First-principles data

[HSE06 hybrid DFT] 4H-SiC (space group P63mc), B on Si's site next to a vacancy of Si, on the hexagonal site of Si and the hexagonal site of Si, net spin 1 μB at charge 0 and 0 μB at charge -1 (remark: the same atoms are lower as another defect; may be a broken-symmetry spin state; the spin is unsure; such barriers missed their lab check, and real ones can be far lower): Marcus capture barrier (electron capture at charge 0) = 1.12 eV, Marcus capture barrier (hole capture at charge -1) = 0.11 eV
[ωB97M-V//r2SCAN+rVV10] atomic H adsorbed on bare In0.5Ga0.5As(110), coverage 0.69 per nm² (remark: the same calculation in r2SCAN+rVV10 missed its lab check; the alloy is an ordered stand-in): adsorption energy (negative if bound) = -1.79 eV, adsorption energy (against half a free H2 molecule) = 0.56 eV
[RPBE//r2SCAN+rVV10] HfF4(100), ligand transfer F* + SiCl4 → Cl* + SiFCl3, which hands Cl to a top Hf atom (originally bonded to 6 F), 1.52 nm² cell (remark: not checked against measurements): adsorption energy before reaction (negative if bound) = 0.64 eV, reaction energy (from the separated reactants to the separated products) = -0.10 eV, reaction energy (from the separated reactants to the adsorbed products, before desorption) = 0.83 eV, desorption energy of the gaseous product = -0.93 eV
[r2SCAN+rVV10 on r2SCAN geometries] calcium interstitial in hydrogenated silicon nitride glass (SiN:H), 20 at.% hydrogen, in charge state +2, EF = (E_VBM + E_CBM)/2, averaged over the most favourable site per cell (remark: not checked against measurements; the glass is a bond-switching model; the guest binds to a flaw of the glass in some cells): solution energy (against bulk Ca) = -1.75 eV, solution energy (against a free Ca atom) = -3.98 eV
[transition-state theory on optB88-vdW//r2SCAN+rVV10] non-crystalline Al₂O₃ with 7.2 surface OH groups per square nanometer, reaction [C5H7O2]* + Hf(NMe2)4 → NMe2* + [C5H7O2]Hf(NMe2)3* (Hf(NMe2)4 = tetrakis(dimethylamido)hafnium) at a full inhibitor layer of acetylacetone (enol) (bound by Hacac + OH* → C5H7O2* + H2O; 3.6 per nm²), lateral cell area 1.11 nm², under 10 Pa of gas (remark: not checked against measurements; a higher saddle may lie on the way; from a constrained structure, not a true saddle; one patch of a glass that a learned potential made; the product can fall back, so it assumes a further step that takes 1 s; the slab has a lower form; with estimated vibrations): log10 of the net rate per site in s⁻¹, ignoring competing reactions (150 °C) = -15.8, log10 of the net rate per site in s⁻¹, ignoring competing reactions (250 °C) = -16.3, log10 of the net rate per site in s⁻¹, ignoring competing reactions (350 °C) = -16.7
[B2GP-PLYP-D3(BJ)//ωB97X-D3(BJ)] gas-phase ion-pair formation e⁻ + Ru(C6H6)(chd) → Ru(chd)⁻ + C6H6⁺ + e⁻, chd: 1,3-cyclohexadiene (remark: not checked against measurements): thermochemical threshold energy at 0 K = 12.26 eV
[transition-state theory on ωB97M(2)//PBE0-D3(BJ)] gas-phase reaction InMe2(OtBu) → InMe2(OH) + Me2C=CH2 (remark: not checked against measurements): log10 of the high-pressure rate constant in s⁻¹ (200 °C) = -14.2, log10 of the high-pressure rate constant in s⁻¹ (300 °C) = -9.3, log10 of the high-pressure rate constant in s⁻¹ (400 °C) = -5.8
[transition-state theory on rev-vdW-DF2//r2SCAN+rVV10] clean Cu(111) surface, reaction C3H7Cl2Si* → C3H7* + Cl2Si* at a full inhibitor layer of trichloro(propyl)silane (bound by Si(nPr)Cl3 → SiC3H7Cl2* + Cl*; 2.0 per nm²), 1.48 nm² supercell (remark: r2SCAN+rVV10 missed its lab check on layers' densities and losses; an unconfirmed saddle; with estimated vibrations): Arrhenius activation energy of the forward reaction (250 °C) = 1.54 eV, log10 of the rate constant of the forward reaction in s⁻¹ (250 °C) = -1.3, log10 of the forward rate per site in s⁻¹, ignoring the reverse reaction (250 °C) = -1.3